crystal, system, functional, remark, result
the reaction C2H6* → 2 CH3* on Ru(10-11), -, optB88-vdW//rev-vdW-DF2, "the same calculation in rev-vdW-DF2 missed its lab check; only an estimate, as no saddle converged", "E_a from the adsorbed reactant 1.88 eV; E_a,app (from the gas-phase reactant) 1.48 eV"
reaction Al(acac)(CH3)2* → Al(CH3)2* + acac* on Mo(321), acac: acetylacetonate, rev-vdW-DF2, "this method missed its lab check; the barrier may be far too high, as the path may not begin at the reactant's lowest pose", "E_a from the adsorbed reactant 0.91 eV; E_a,app (from the gas-phase reactant) -2.68 eV"
the reaction BH3* → BH2* + H* on Rh(111) precovered with 23.8 B per nm², 1.01 nm² cell, r2SCAN+rVV10//rev-vdW-DF2, "the same calculation in rev-vdW-DF2 missed its lab check on clean surfaces' barriers; the surface itself rearranges; the layer rearranges into a lower form than its reference; an adsorbed state may be short-lived; the layer has a lower arrangement that the search missed; counts from the reactant's rearranged layer; the top may be too high, as its layer is in a higher form than the reactant's; the slab's lower magnetic state isn't used", "E_a from the adsorbed reactant 0.21 eV; reverse barrier height, E_b,rev, from products at infinite separation on the surface 0.09 eV"
the reaction CHCH2CHC* → CCH2CHC* + H* on Ir(211), -, r2SCAN+rVV10//rev-vdW-DF2, the same calculation in rev-vdW-DF2 missed its lab check, E_a from the adsorbed reactant 0.16 eV